DFT results

Al1 As3 Ga1 In1 (010) surface in Cm, 8.2 Å thick | HSE06@PBE | ionization potential (IP) 5.45 eV
Be1 Cd1 Se3 Zn1 (11-20) surface in P3m1, 4.0 Å thick | DFT-PBEsol | ionization potential (IP) 6.01 eV
SiH in P-3m1, sheet, 5 layers | DFT (LDA) | ionization potential (IP) 5.24 eV
SiO2, (001) film, about 8 Å thick | DFT-PBEsol | ionization potential (IP) 6.85 eV
C1 Si1 Sn1 (11-20) surface in P3m1, 3.6 Å thick | DFT-PBEsol | ionization potential (IP) 5.14 eV
Ba1 S3 Se1 (100) surface in P21/m, 5.4 Å thick | DFT-PBEsol | ionization potential (IP) 5.09 eV
wurtzite GaP (10-10) surface in P63mc, 9.9 Å thick | DFT (r2SCAN) | ionization potential (IP) 5.45 eV; vs experiment: GaP (F-43m): ionisation energy 5.86 eV
MoSeTe, neutral Te-on-Se antisite (site 1 of 2) in a sheet, 36-atom cell | DFT (r2SCAN) (remark: doubtful) | ionization potential (IP) 5.11 eV
Mg2 N6 Si3 Zn1 (010) surface in Cm, 4.6 Å thick | DFT (r2SCAN) | ionization potential (IP) 5.18 eV
cubic AlAs (110) surface, 4.0 Å thick | r2SCAN+D3(BJ) | ionization potential (IP) 5.92 eV; vs experiment: AlAs (F-43m): ionisation energy 6 eV
Mg2 S1 Se1 (110) surface in P4/mmm, 13.3 Å thick | DFT (r2SCAN) | ionization potential (IP) 5.66 eV
In2 N1 P1, (100)-oriented film, thickness: approx. 8 Å, indexing: ordered cell, substitution: As for outermost P | HSEsol | ionization potential (IP) 5.78 eV
KSbS2 in C2/c, (001) surface, 11.9 Å film | r2SCAN+rVV10 | ionization potential (IP) 4.96 eV
Ge6 Si1 (100) surface in C2/m, H-capped slab of thickness 16.3 Å | r2SCAN+rVV10 | ionization potential (IP) 4.59 eV
rutile-type ZrO2 (100) surface, 7.4 Å thick | DFT-PBEsol | ionization potential (IP) 7.31 eV
Cd1 Mg1 O2 (110) surface in P4/mmm, 11.5 Å thick | DFT (r2SCAN) | ionization potential (IP) 4.34 eV